Crystal & Space group & Functional & Remark & Mixing enthalpy with respect to Cm Si$_3$Ge$_2$Sn and Cm Si$_3$C$_2$Sn [meV per atom] \\
\hline
Si$_6$GeC$_3$Sn$_2$ & Cm & DFT (PBE) & doubtful: the cell and its end members may not have kept one structure & -75.24 \\